Calculations on La impurity replacing Hf at the 180° DW on (010) in the polar o-phase (Pca2_1) of Hf₀.₅Zr₀.₅O₂ (tetragonal pattern kept, polar layers in register, cation planes ordered alternately along c, -2% biaxial strain transverse to the polar axis, charge -1, defect at (0, 0, 0) (non-polar parent cell), 1 defect per 53 Å² of wall, path with O staying inside its cation tetrahedron) with PBEsol on r²SCAN+rVV10 geometries (remark: not checked against measurements; the wall slides freely from some places; uncorrected for its images' field, which can attract the wall) yield a highest overall climb for the wall to pass the defect (easier direction) of 0.543 eV and a highest overall climb for the wall to pass the defect (harder direction) of 0.641 eV.